Computed values

[PET-OMat-S (machine-learned potential)] CrIr3 [Pm-3m, No. 221], (311) facet, thickness t = 4.6 Å: γ_surf = 2.82 J m-2
[GGA-PBEsol] CsHg2InSe4 [I222, No. 23], (001) facet, thickness t = 13.8 Å: γ_surf = 0.12 J m-2
[PET-OMAD-S (machine-learned potential)] ZrSnS4 [P2_1, No. 4], (100) facet, thickness t = 6.2 Å: γ_surf = 0.28 J m-2
[optPBE-vdW] MgCu2SiSe3Te [Cm], (010) surface, 12.2 Å film (remark: doubtful: it includes the strain energy of another functional's geometry): γ_surf = 0.57 J m-2
[GGA-PBEsol] ordered ScTe0.5S0.5 [R3m, No. 160], (11-20) facet, thickness t = 5.6 Å: γ_surf = 1.05 J m-2
[optPBE-vdW] Ti2Pd3 [Cmcm, No. 63], (010) facet, thickness t = 7.0 Å (remark: doubtful: it includes the strain energy of another functional's geometry): γ_surf = 1.66 J m-2
[PET-OMAD-S (machine-learned potential)] SrSn2Te3 [C2/m, No. 12], (010) facet, thickness t = 6.8 Å: γ_surf = 0.58 J m-2
[SevenNet-0 (machine-learned potential)] InGa2AlO6 [C2/c, No. 15], (110) facet, thickness t = 13.0 Å: γ_surf = 0.80 J m-2
[r²SCAN+SOC] BaCu2Al [P63/mmc], (10-10) surface, 7.4 Å film: γ_surf = 1.10 J m-2
[r²SCAN+SOC] BaCu2Sb2 [P4/nmm, No. 129], (100) facet, thickness t = 6.9 Å (remark: doubtful: it includes the strain energy of another functional's geometry): γ_surf = 0.61 J m-2
[HSE] AuInBi [P63mc], (10-10) surface, 7.8 Å film (remark: doubtful: it includes the strain energy of another functional's geometry): γ_surf = 0.36 J m-2
[mBEEF] ScSb [P63/mmc], (11-20) surface, 4.1 Å film (remark: doubtful: it includes the strain energy of another functional's geometry): γ_surf = 0.73 J m-2
[HSEsol] HfIrGe [Pnma, No. 62], (100) facet, thickness t = 9.7 Å (remark: doubtful: it includes the strain energy of another functional's geometry): γ_surf = 2.22 J m-2
[r²SCAN] Mg8Pt2Bi3 [Cmmm, No. 65], (100) facet, thickness t = 13.4 Å (remark: doubtful: it includes the strain energy of another functional's geometry): γ_surf = 0.54 J m-2
[HSE] La6GaSn2 [P-62m, No. 189], (10-10) facet, thickness t = 7.1 Å (remark: doubtful: it includes the strain energy of another functional's geometry): γ_surf = 0.90 J m-2
[HSE] TaRuRhGe [I-4m2, No. 119], (100) facet, thickness t = 4.0 Å (remark: doubtful: it includes the strain energy of another functional's geometry): γ_surf = 2.45 J m-2
[optPBE-vdW] WCo3Al2 [P4/mmm, No. 123], (110) facet, thickness t = 3.9 Å (remark: doubtful: it includes the strain energy of another functional's geometry): γ_surf = 2.50 J m-2
[DFT-LDA] ordered AlP0.4As0.6 [C2, No. 5], (100) facet, thickness t = 8.8 Å (remark: doubtful: it includes the strain energy of another functional's geometry): γ_surf = 1.63 J m-2
[GGA-PBEsol] Sn2Zr3Se8 [C2/m, No. 12], (110) facet, thickness t = 6.7 Å: γ_surf = 0.42 J m-2
[rev-vdW-DF2] VW [P4/nmm, No. 129], (101) facet, thickness t = 8.2 Å (remark: doubtful: it includes the strain energy of another functional's geometry): γ_surf = 3.42 J m-2
[MACE-MPA-0 (machine-learned potential)] ordered W1.5Mo0.5Cr [P4/mmm, No. 123], (101) facet, thickness t = 8.7 Å: γ_surf = 3.46 J m-2
[EAM (force field)] W4Mo3 [R3m, No. 160], (11-20) facet, thickness t = 11.1 Å: γ_surf = 2.40 J m-2
[HISS] KZrSe2F [P2_1/m, No. 11], (010) facet, thickness t = 5.7 Å (remark: doubtful: it includes the strain energy of another functional's geometry): γ_surf = 0.61 J m-2
[r²SCAN+SOC] Ta [Im-3m], (001) surface, 8.2 Å film: γ_surf = 2.70 J m-2 [observed: Ta (bcc, Im-3m): mean surface energy = 2.9 J/m² (value for 0 K)]
[r²SCAN] CaCdPb [P-62m, No. 189], (10-10) facet, thickness t = 13.3 Å: γ_surf = 0.80 J m-2
[PET-MAD-S 1.6 (machine-learned potential)] TaV4Mo5 [P4/mmm, No. 123], (110) facet, thickness t = 8.7 Å: γ_surf = 2.83 J m-2
[HSE] KCuH2 [C2/m, No. 12], (110) facet, thickness t = 4.2 Å (remark: doubtful: it includes the strain energy of another functional's geometry): γ_surf = 0.33 J m-2
[r²SCAN] InGa2As3 [C222_1, No. 20], (110) facet, thickness t = 11.0 Å: γ_surf = 0.92 J m-2
[DFT-LDA] ZrTi2WN2 [Amm2], (010) surface, 13.8 Å film (remark: doubtful: it includes the strain energy of another functional's geometry): γ_surf = 2.43 J m-2
[GGA-PBEsol] Ti6NO2 [P-31m], (11-20) surface, 10.2 Å film: γ_surf = 2.80 J m-2
[HISS] Nb2MoCo [Fm-3m], (110) surface, 6.6 Å film (remark: doubtful: it includes the strain energy of another functional's geometry): γ_surf = 2.75 J m-2
[r²SCAN] MgIn2 [P-62m], (10-10) surface, 4.8 Å film: γ_surf = 0.53 J m-2